DFT results

LaCu4GeP2 (space group P4/nmm, tetragonal) by r²SCAN => DOS at the Fermi level 0.27 per eV per atom
intermetallic La2YMg5 (space group I4/mmm, tetragonal) by r²SCAN => DOS at the Fermi level 0.84 per eV per atom
La2Ag3 (space group Fdd2) by r²SCAN => DOS at the Fermi level 1.04 per eV per atom
Sr3La2YTe6 (space group C2/m) by r2SCAN+rVV10 => DOS at the Fermi level 0.45 per eV per atom
intermetallic Rh3IrGa4 (space group P4/mmm, tetragonal) by r²SCAN => DOS at the Fermi level 0.37 per eV per atom
La7BiSb2N2 (space group I4/mmm, tetragonal) by r2SCAN+rVV10 => DOS at the Fermi level 0.84 per eV per atom
scandium zirconium phosphide (Sc3ZrP4) (space group Cmmm, orthorhombic) by r²SCAN => DOS at the Fermi level 0.21 per eV per atom
barium yttrium bismuth oxide (Ba4YBi3O12) (space group Im-3m, cubic) by r²SCAN => DOS at the Fermi level 0.19 per eV per atom
calcium ruthenium nitride (CaRuN3) (space group P2/m, monoclinic) by r²SCAN => DOS at the Fermi level 0.39 per eV per atom
intermetallic Er5Pt4 (space group Pnma, orthorhombic) by r²SCAN => DOS at the Fermi level 0.62 per eV per atom
BaCu2Bi2 (space group P4/nmm) by r2SCAN+rVV10 => DOS at the Fermi level 0.31 per eV per atom
intermetallic CaZr4Ru5 (space group P4/mmm, tetragonal) by r²SCAN => DOS at the Fermi level 0.33 per eV per atom
Ti2VPtC (space group P4/mmm) by r²SCAN => DOS at the Fermi level 0.52 per eV per atom
La2Ni4AsP3 (space group P-4m2, tetragonal) by r²SCAN => DOS at the Fermi level 0.38 per eV per atom
intermetallic FeRu5Ga6 (space group Immm, orthorhombic) by r²SCAN => DOS at the Fermi level 0.29 per eV per atom
Cu3Au2Ge (space group Cmmm) by r²SCAN => DOS at the Fermi level 0.28 per eV per atom